Simulation summary

Compound  System  Functional  Remark  Result
bilayer of GaSe-type Ga2SSe (Se-Ga-Ga-S from the bottom) on SnS2 in AbC BccB stacking  stacking sequence read from the bottom up, capital letters denote anions, lattice-matched by strain  HSE06 on r²SCAN+rVV10 geometries  not checked against measurements  theoretical band gap 1.43 eV
parallel-stacked bilayer CdI2 (AbC AbC)  stacking order: bottom → top, anions: uppercase  r²SCAN+rVV10  not checked against measurements  theoretical band gap 2.80 eV
AlN with dual cation substitution by Mg (25%) and Ta (12.5%) in the layered-hexagonal (h-BN-type) phase, layers held planar  ε_xx = ε_yy = -3% referred to the wurtzite phase's (0001) plane, one SQS realization, Al30Mg12Ta6N48  HSE06 on r²SCAN+rVV10 geometries  this method missed its lab check  theoretical band gap (counting any defect levels) 1.68 eV
(Al, H)-codoped Hf0.5Zr0.5O2 in the antipolar Pbca structure (3.12% cation and 1.56% anion substitution, respectively)  no applied stress, one SQS realization with cell contents Zr16Hf15AlO63H  HSE06 on r²SCAN+rVV10 geometries  not checked against measurements  theoretical band gap (counting any defect levels) 5.47 eV